{"compound": "aqueous cleavage of the Si-Si bond of SiH(OSiH3)(SiH3)-SiH3 (a cluster model of silicon's native oxide) by water (helped by NH3)", "system": "3 additional explicit water molecules, 1 M etchant, associative mechanism", "method": "LC-ωPBE-D3(BJ)/SMD//B3LYP-D4", "remark": "this method missed its lab check", "Gibbs energy change ΔG for forming the prereaction complex from the separated reactants at 25 °C [kJ mol⁻¹]": 32.7, "Gibbs free energy of the first transition state (Si-O bond formation and H transfer) relative to the separated reactants at 25 °C [kJ mol⁻¹]": 41.7, "free-energy difference at 25 °C (first intermediate, an adduct, minus separated reactants) [kJ mol⁻¹]": 37.6, "Gibbs free energy ΔG at 25 °C of the second transition state, in which the Si–Si bond breaks, referenced to infinitely separated reactants [kJ mol⁻¹]": 64.2, "Gibbs free energy change at 25 °C from the separated reactants to the second intermediate, with the bond broken and a new group bonded to the central atom [kJ mol⁻¹]": 54.3, "G_rel of the 3rd TS (H transfer, T = 25 °C, zero at separated reactants) [kJ mol⁻¹]": 54.8}
{"compound": "Si–Si bond rupture in aqueous medium with OH⁻ as the etching species (silicon represented by the cluster Si(SiH₃)(OH)₂–SiH₃)", "system": "6 additional explicit water molecules, 1 M etchant, associative mechanism", "method": "LC-ωPBE-D3(BJ)/SMD//B3LYP-D4", "remark": "this method missed its lab check", "Gibbs energy change ΔG for forming the prereaction complex from the separated reactants at 25 °C [kJ mol⁻¹]": -21.6, "ΔG‡(TS1) relative to separated reactants (Si–O formation + 2 H transfers, 25 °C) [kJ mol⁻¹]": 30.8, "free-energy difference at 25 °C (first intermediate, an adduct, minus separated reactants) [kJ mol⁻¹]": 15.8, "Gibbs free energy ΔG at 25 °C of the second transition state, in which the Si–Si bond breaks, referenced to infinitely separated reactants [kJ mol⁻¹]": 26.5, "Gibbs free energy change at 25 °C from the separated reactants to the second intermediate, with the bond broken and a new group bonded to the central atom [kJ mol⁻¹]": -2.5, "G_rel of the 3rd TS (H transfer, T = 25 °C, zero at separated reactants) [kJ mol⁻¹]": -1.5}
{"compound": "Ga-O bond breaking by HF₂⁻(aq) in Ga₂O₃ modeled as a Ga(OH)₂(H₂O)-OGa(OH)₂(H₂O) cluster", "system": "3 additional explicit waters, etchant concentration 1 mol/L, via initial coordination of the entering group to the metal", "method": "r²SCAN-D4/SMD//B3LYP-D4", "remark": "this method missed its lab check; includes the metal's uptake of water; the metal may hold too few waters; forms with a further bridge, which can be much lower, were left out", "Gibbs energy change ΔG for forming the prereaction complex from the separated reactants at 25 °C [kJ mol⁻¹]": -15.4, "Gibbs free energy of the first transition state (Ga-F bond formation) relative to the separated reactants at 25 °C [kJ mol⁻¹]": -8.2, "free energy of intermediate 1 (bond not yet cleaved, new ligand other than water bound to the metal) at 25 °C with respect to the separated reactants [kJ mol⁻¹]": -30.9}
{"compound": "aqueous wet-etch step in which two HF together break the W-O bond of the WO₃ model WO₂(OH)-OWO₂OH", "system": "microsolvated by 3 additional H2O, c(preassociated etchant) = 1 mol/L, entering ligand first adds to the metal center", "method": "ωB97M-V/SMD//B3LYP-D4", "remark": "this method missed its lab check; includes the metal's uptake of water; the metal may hold too few waters; forms with a further bridge, which can be much lower, were left out", "Gibbs energy change ΔG for forming the prereaction complex from the separated reactants at 25 °C [kJ mol⁻¹]": -14.0, "Gibbs free energy of the first transition state (W-F bond formation and H transfer) relative to the separated reactants at 25 °C [kJ mol⁻¹]": -8.3, "free energy of intermediate 1 (bond not yet cleaved, new ligand other than water bound to the metal) at 25 °C with respect to the separated reactants [kJ mol⁻¹]": -62.9, "free energy of the hydrogen-transfer transition state TS2 with respect to the isolated reactants at 25 °C [kJ mol⁻¹]": -25.7, "relative Gibbs energy ΔG of INT2 (bond uncleaved, incoming non-water group bound to the metal, 25 °C, separated reactants as zero) [kJ mol⁻¹]": -37.8, "relative Gibbs energy of TS3 (W-O scission, 25 °C, separated reactants = 0) [kJ mol⁻¹]": -7.6}